DFT results

## double perovskite La2LiO6Sb, temperature: 300, mass of: Sb, mass: 45.0
Boltzmann equation in the hybrid HSE06, with Sb's mass set to 45 results
coherence fraction κ_C/κ_L at 300 K (HSE06 phonon BTE, one element's mass changed): 19.56 %
relative contribution of four-phonon processes to the scattering of heat-carrying modes at 300 K, from the HSE06 Boltzmann transport equation with the atomic mass of one element modified: 10.4 %
phonon mean free path at 50% cumulative lattice thermal conductivity at 300 K (BTE, HSE06, one element's mass changed): 20.6 nm
HSE06 phonon BTE thermal conductivity in the a direction at 300 K with a modified mass for one atomic species: 2.35 W/mK
lattice thermal conductivity along the b axis at 300 K from the Boltzmann transport equation in HSE06 with the atomic mass of one element changed: 1.78 W/mK
lattice thermal conductivity along the c axis at 300 K (BTE, HSE06) with the atomic mass of one element altered: 2.35 W/mK

## HgK2SiTe4 (I-42m, no. 121), temperature: 300, mass of: Si, mass: 73.0
Boltzmann equation in the hybrid HSE06, with Si's mass set to 73 results
coherence fraction κ_C/κ_L at 300 K (HSE06 phonon BTE, one element's mass changed): 18.04 %
relative contribution of four-phonon processes to the scattering of heat-carrying modes at 300 K, from the HSE06 Boltzmann transport equation with the atomic mass of one element modified: 21.9 %
phonon mean free path at 50% cumulative lattice thermal conductivity at 300 K (BTE, HSE06, one element's mass changed): 8.4 nm
HSE06 phonon BTE thermal conductivity in the a direction at 300 K with a modified mass for one atomic species: 0.34 W/mK
lattice thermal conductivity along the b axis at 300 K from the Boltzmann transport equation in HSE06 with the atomic mass of one element changed: 0.34 W/mK
lattice thermal conductivity along the c axis at 300 K (BTE, HSE06) with the atomic mass of one element altered: 0.96 W/mK

## CuInSe4Zn2 (I-42m, no. 121), temperature: 300, mass of: In, mass: 65.4
Boltzmann equation in the hybrid HSE06, with In's mass set to 65.4 results
coherence fraction κ_C/κ_L at 300 K (HSE06 phonon BTE, one element's mass changed): 2.04 %
relative contribution of four-phonon processes to the scattering of heat-carrying modes at 300 K, from the HSE06 Boltzmann transport equation with the atomic mass of one element modified: 14.2 %
phonon mean free path at 50% cumulative lattice thermal conductivity at 300 K (BTE, HSE06, one element's mass changed): 129.5 nm
HSE06 phonon BTE thermal conductivity in the a direction at 300 K with a modified mass for one atomic species: 7.92 W/mK
lattice thermal conductivity along the b axis at 300 K from the Boltzmann transport equation in HSE06 with the atomic mass of one element changed: 7.92 W/mK
lattice thermal conductivity along the c axis at 300 K (BTE, HSE06) with the atomic mass of one element altered: 8.25 W/mK

## Ba2Cu2S5Th (C2/m, no. 12), temperature: 300, grain: 50, mass of: Th, mass: 45.0
Boltzmann equation in the hybrid HSE06, with Th's mass set to 45 results
coherence fraction κ_C/κ_L at 300 K (HSE06 phonon BTE, one element's mass changed): 10.35 %
relative contribution of four-phonon processes to the scattering of heat-carrying modes at 300 K, from the HSE06 Boltzmann transport equation with the atomic mass of one element modified: 12.5 %
phonon mean free path at 50% cumulative lattice thermal conductivity at 300 K (BTE, HSE06, one element's mass changed): 18.7 nm
HSE06 phonon BTE thermal conductivity in the a direction at 300 K with a modified mass for one atomic species: 1.29 W/mK
lattice thermal conductivity along the b axis at 300 K from the Boltzmann transport equation in HSE06 with the atomic mass of one element changed: 2.34 W/mK
lattice thermal conductivity along the c axis at 300 K (BTE, HSE06) with the atomic mass of one element altered: 1.40 W/mK

## Cd4OS3 (P-43m, no. 215), temperature: 300, mass of: Cd, mass: 65.4
Boltzmann equation in the hybrid HSE06, with Cd's mass set to 65.4 results
coherence fraction κ_C/κ_L at 300 K (HSE06 phonon BTE, one element's mass changed): 1.76 %
relative contribution of four-phonon processes to the scattering of heat-carrying modes at 300 K, from the HSE06 Boltzmann transport equation with the atomic mass of one element modified: 25.6 %
phonon mean free path at 50% cumulative lattice thermal conductivity at 300 K (BTE, HSE06, one element's mass changed): 109.3 nm
HSE06 phonon BTE thermal conductivity in the a direction at 300 K with a modified mass for one atomic species: 9.44 W/mK
lattice thermal conductivity along the b axis at 300 K from the Boltzmann transport equation in HSE06 with the atomic mass of one element changed: 9.44 W/mK
lattice thermal conductivity along the c axis at 300 K (BTE, HSE06) with the atomic mass of one element altered: 9.44 W/mK

## chalcopyrite magnesium silicon arsenide, temperature: 300, mass of: Mg, mass: 112.4
Boltzmann equation in the hybrid HSE06, with Mg's mass set to 112.4 results
coherence fraction κ_C/κ_L at 300 K (HSE06 phonon BTE, one element's mass changed): 0.99 %
relative contribution of four-phonon processes to the scattering of heat-carrying modes at 300 K, from the HSE06 Boltzmann transport equation with the atomic mass of one element modified: 8.8 %
phonon mean free path at 50% cumulative lattice thermal conductivity at 300 K (BTE, HSE06, one element's mass changed): 251.9 nm
HSE06 phonon BTE thermal conductivity in the a direction at 300 K with a modified mass for one atomic species: 10.50 W/mK
lattice thermal conductivity along the b axis at 300 K from the Boltzmann transport equation in HSE06 with the atomic mass of one element changed: 10.50 W/mK
lattice thermal conductivity along the c axis at 300 K (BTE, HSE06) with the atomic mass of one element altered: 9.35 W/mK

## CuHg2InS4 (I-42m, no. 121), temperature: 300, mass of: Hg, mass: 89.0
Boltzmann equation in the hybrid HSE06, with Hg's mass set to 89 results
coherence fraction κ_C/κ_L at 300 K (HSE06 phonon BTE, one element's mass changed): 4.90 %
relative contribution of four-phonon processes to the scattering of heat-carrying modes at 300 K, from the HSE06 Boltzmann transport equation with the atomic mass of one element modified: 36.8 %
phonon mean free path at 50% cumulative lattice thermal conductivity at 300 K (BTE, HSE06, one element's mass changed): 82.7 nm
HSE06 phonon BTE thermal conductivity in the a direction at 300 K with a modified mass for one atomic species: 3.20 W/mK
lattice thermal conductivity along the b axis at 300 K from the Boltzmann transport equation in HSE06 with the atomic mass of one element changed: 3.20 W/mK
lattice thermal conductivity along the c axis at 300 K (BTE, HSE06) with the atomic mass of one element altered: 2.90 W/mK

## Suzuki-type Cl8MgNa6, temperature: 300, mass of: Mg, mass: 112.4
Boltzmann equation in the hybrid HSE06, with Mg's mass set to 112.4 results
coherence fraction κ_C/κ_L at 300 K (HSE06 phonon BTE, one element's mass changed): 31.63 %
relative contribution of four-phonon processes to the scattering of heat-carrying modes at 300 K, from the HSE06 Boltzmann transport equation with the atomic mass of one element modified: 15.1 %
phonon mean free path at 50% cumulative lattice thermal conductivity at 300 K (BTE, HSE06, one element's mass changed): 5.7 nm
HSE06 phonon BTE thermal conductivity in the a direction at 300 K with a modified mass for one atomic species: 1.15 W/mK
lattice thermal conductivity along the b axis at 300 K from the Boltzmann transport equation in HSE06 with the atomic mass of one element changed: 1.15 W/mK
lattice thermal conductivity along the c axis at 300 K (BTE, HSE06) with the atomic mass of one element altered: 1.15 W/mK

## AsP3Sn2Zn2 (C2, no. 5), temperature: 300, mass of: As, mass: 31.0
Boltzmann equation in the hybrid HSE06, with As's mass set to 31 results
coherence fraction κ_C/κ_L at 300 K (HSE06 phonon BTE, one element's mass changed): 0.23 %
relative contribution of four-phonon processes to the scattering of heat-carrying modes at 300 K, from the HSE06 Boltzmann transport equation with the atomic mass of one element modified: 14.5 %
phonon mean free path at 50% cumulative lattice thermal conductivity at 300 K (BTE, HSE06, one element's mass changed): 425.9 nm
HSE06 phonon BTE thermal conductivity in the a direction at 300 K with a modified mass for one atomic species: 36.75 W/mK
lattice thermal conductivity along the b axis at 300 K from the Boltzmann transport equation in HSE06 with the atomic mass of one element changed: 32.07 W/mK
lattice thermal conductivity along the c axis at 300 K (BTE, HSE06) with the atomic mass of one element altered: 34.54 W/mK

## Mg2S3Zn (Cmc21, no. 36), temperature: 300, grain: 20, mass of: Zn, mass: 24.3
Boltzmann equation in the hybrid HSE06, with Zn's mass set to 24.3 results
coherence fraction κ_C/κ_L at 300 K (HSE06 phonon BTE, one element's mass changed): 1.02 %
relative contribution of four-phonon processes to the scattering of heat-carrying modes at 300 K, from the HSE06 Boltzmann transport equation with the atomic mass of one element modified: 14.2 %
phonon mean free path at 50% cumulative lattice thermal conductivity at 300 K (BTE, HSE06, one element's mass changed): 83.7 nm
HSE06 phonon BTE thermal conductivity in the a direction at 300 K with a modified mass for one atomic species: 26.83 W/mK
lattice thermal conductivity along the b axis at 300 K from the Boltzmann transport equation in HSE06 with the atomic mass of one element changed: 28.82 W/mK
lattice thermal conductivity along the c axis at 300 K (BTE, HSE06) with the atomic mass of one element altered: 28.84 W/mK

## As4CdMgSi2 (I-4, no. 82), temperature: 300, mass of: Cd, mass: 24.3
Boltzmann equation in the hybrid HSE06, with Cd's mass set to 24.3 results
coherence fraction κ_C/κ_L at 300 K (HSE06 phonon BTE, one element's mass changed): 0.36 %
relative contribution of four-phonon processes to the scattering of heat-carrying modes at 300 K, from the HSE06 Boltzmann transport equation with the atomic mass of one element modified: 12.5 %
phonon mean free path at 50% cumulative lattice thermal conductivity at 300 K (BTE, HSE06, one element's mass changed): 253.1 nm
HSE06 phonon BTE thermal conductivity in the a direction at 300 K with a modified mass for one atomic species: 19.34 W/mK
lattice thermal conductivity along the b axis at 300 K from the Boltzmann transport equation in HSE06 with the atomic mass of one element changed: 19.34 W/mK
lattice thermal conductivity along the c axis at 300 K (BTE, HSE06) with the atomic mass of one element altered: 19.24 W/mK

## Ag3SnP7 (P21/m), temperature: 300, mass of: Ag, mass: 197.0
Boltzmann equation in the hybrid HSE06, with Ag's mass set to 197 results
coherence fraction κ_C/κ_L at 300 K (HSE06 phonon BTE, one element's mass changed): 3.60 %
relative contribution of four-phonon processes to the scattering of heat-carrying modes at 300 K, from the HSE06 Boltzmann transport equation with the atomic mass of one element modified: 9.2 %
phonon mean free path at 50% cumulative lattice thermal conductivity at 300 K (BTE, HSE06, one element's mass changed): 71.9 nm
HSE06 phonon BTE thermal conductivity in the a direction at 300 K with a modified mass for one atomic species: 2.23 W/mK
lattice thermal conductivity along the b axis at 300 K from the Boltzmann transport equation in HSE06 with the atomic mass of one element changed: 2.04 W/mK
lattice thermal conductivity along the c axis at 300 K (BTE, HSE06) with the atomic mass of one element altered: 2.08 W/mK

## MgO6Pt3 (Cmmm, no. 65), temperature: 300, mass of: Mg, mass: 195.0
Boltzmann equation in the hybrid HSE06, with Mg's mass set to 195 results
coherence fraction κ_C/κ_L at 300 K (HSE06 phonon BTE, one element's mass changed): 0.92 %
relative contribution of four-phonon processes to the scattering of heat-carrying modes at 300 K, from the HSE06 Boltzmann transport equation with the atomic mass of one element modified: 7.7 %
phonon mean free path at 50% cumulative lattice thermal conductivity at 300 K (BTE, HSE06, one element's mass changed): 42.1 nm
HSE06 phonon BTE thermal conductivity in the a direction at 300 K with a modified mass for one atomic species: 17.59 W/mK
lattice thermal conductivity along the b axis at 300 K from the Boltzmann transport equation in HSE06 with the atomic mass of one element changed: 13.23 W/mK
lattice thermal conductivity along the c axis at 300 K (BTE, HSE06) with the atomic mass of one element altered: 28.92 W/mK

## chalcopyrite CdSiAs2 (I-42d), temperature: 300, mass of: Cd, mass: 24.3
Boltzmann equation in the hybrid HSE06, with Cd's mass set to 24.3 results
coherence fraction κ_C/κ_L at 300 K (HSE06 phonon BTE, one element's mass changed): 0.60 %
relative contribution of four-phonon processes to the scattering of heat-carrying modes at 300 K, from the HSE06 Boltzmann transport equation with the atomic mass of one element modified: 14.2 %
phonon mean free path at 50% cumulative lattice thermal conductivity at 300 K (BTE, HSE06, one element's mass changed): 234.2 nm
HSE06 phonon BTE thermal conductivity in the a direction at 300 K with a modified mass for one atomic species: 19.17 W/mK
lattice thermal conductivity along the b axis at 300 K from the Boltzmann transport equation in HSE06 with the atomic mass of one element changed: 19.17 W/mK
lattice thermal conductivity along the c axis at 300 K (BTE, HSE06) with the atomic mass of one element altered: 17.10 W/mK

## AgInSSe (I212121, no. 24), temperature: 300, mass of: S, mass: 79.0
Boltzmann equation in the hybrid HSE06, with S's mass set to 79 results
coherence fraction κ_C/κ_L at 300 K (HSE06 phonon BTE, one element's mass changed): 8.59 %
relative contribution of four-phonon processes to the scattering of heat-carrying modes at 300 K, from the HSE06 Boltzmann transport equation with the atomic mass of one element modified: 28.9 %
phonon mean free path at 50% cumulative lattice thermal conductivity at 300 K (BTE, HSE06, one element's mass changed): 57.6 nm
HSE06 phonon BTE thermal conductivity in the a direction at 300 K with a modified mass for one atomic species: 1.05 W/mK
lattice thermal conductivity along the b axis at 300 K from the Boltzmann transport equation in HSE06 with the atomic mass of one element changed: 1.38 W/mK
lattice thermal conductivity along the c axis at 300 K (BTE, HSE06) with the atomic mass of one element altered: 1.42 W/mK

## orthorhombic zinc silicon nitride, temperature: 300, mass of: Zn, mass: 24.0
Boltzmann equation in the hybrid HSE06, with Zn's mass set to 24 results
coherence fraction κ_C/κ_L at 300 K (HSE06 phonon BTE, one element's mass changed): 0.37 %
relative contribution of four-phonon processes to the scattering of heat-carrying modes at 300 K, from the HSE06 Boltzmann transport equation with the atomic mass of one element modified: 2.3 %
phonon mean free path at 50% cumulative lattice thermal conductivity at 300 K (BTE, HSE06, one element's mass changed): 340.4 nm
HSE06 phonon BTE thermal conductivity in the a direction at 300 K with a modified mass for one atomic species: 76.11 W/mK
lattice thermal conductivity along the b axis at 300 K from the Boltzmann transport equation in HSE06 with the atomic mass of one element changed: 79.08 W/mK
lattice thermal conductivity along the c axis at 300 K (BTE, HSE06) with the atomic mass of one element altered: 88.52 W/mK